We ran PET-OMat-S (machine-learned potential) on the (110) surface of Ti2MoFe (P4/mmm) (4.3 Å film) and found that its γ_surf is 2.07 J m-2.